First-principles data

According to HISS, B on Al's site next to interstitial H in wurtzite AlN [P63mc] (net spin 0 μB at charge +1 and 1 μB at charge 0) (remark: one charge is never the lowest (negative U)) has a mass-weighted displacement ΔQ between charge states +1 and 0 of 1.20 amu^½ Å and a maximum ionic displacement between the +1 and 0 charge states of 0.19 Å.
According to DD-r²SCAN, a manganese atom occupying a gallium lattice site neighboring a hydrogen interstitial in wurtzite GaN (net spin 4 μB at charge +1 and 5 μB at charge 0) has a mass-weighted displacement ΔQ between charge states +1 and 0 of 1.69 amu^½ Å and a maximum ionic displacement between the +1 and 0 charge states of 0.18 Å.
At the HSE level, Mg on Zn's site next to a vacancy of O in wurtzite ZnO [P63mc] (net spin 0 μB at charge +2 and 1 μB at charge +1) (remark: one charge is never the lowest (negative U); the pair isn't bound at some charges) shows a mass-weighted displacement ΔQ between charge states +2 and +1 of 6.07 amu^½ Å and a maximum ionic displacement between the +2 and +1 charge states of 0.47 Å.
According to DD-r²SCAN, a titanium atom occupying a silicon lattice site neighboring a vacant nitrogen site in β-Si3N4 [P63/m] (on the N site with 3 Si neighbours at a mean 1.74 Å, net spin 0 μB at charge -1 and 1 μB at charge -2, in a metastable form at charge -1) has a mass-weighted displacement ΔQ between charge states -1 and -2 of 0.94 amu^½ Å and a maximum ionic displacement between the -1 and -2 charge states of 0.09 Å.
At the HSE level, a vacant oxygen site neighboring a hydrogen interstitial in monoclinic HfO2 (on the O site with 4 Hf neighbours at a mean 2.20 Å, net spin 0 μB at charge -1 and 1 μB at charge -2) shows a mass-weighted displacement ΔQ between charge states -1 and -2 of 2.19 amu^½ Å and a maximum ionic displacement between the -1 and -2 charge states of 0.10 Å.
At the DD-r²SCAN level, a gallium atom occupying a hafnium lattice site neighboring a vacant oxygen site in ordered Hf0.5Zr0.5O2 [Pc] (on the O site with 2 Hf + 1 Zr neighbours at a mean 2.11 Å, net spin 1 μB at charge -2 and 0 μB at charge -3) (remark: it has rearranged away from the named sites) shows a mass-weighted displacement ΔQ between charge states -2 and -3 of 3.27 amu^½ Å and a maximum ionic displacement between the -2 and -3 charge states of 0.28 Å.
According to HSE, N on O's site next to interstitial Li in α-quartz SiO2 [P3221] (net spin 1 μB at charge -1 and 0 μB at charge -2, in a metastable form at charge -1) (remark: one charge is never the lowest (negative U); the pair isn't bound at some charges) has a mass-weighted displacement ΔQ between charge states -1 and -2 of 10.53 amu^½ Å and a maximum ionic displacement between the -1 and -2 charge states of 1.29 Å.
At the HISS level, a substitutional carbon dopant neighboring a fluorine interstitial in diamond cubic Si [Fd-3m] (net spin 1 μB at charge 0 and 0 μB at charge -1, in a metastable form at charge -1) (remark: one charge is never the lowest (negative U); one charge would lose its carrier to a band) shows a mass-weighted displacement ΔQ between charge states 0 and -1 of 2.02 amu^½ Å and a maximum ionic displacement between the 0 and -1 charge states of 0.31 Å.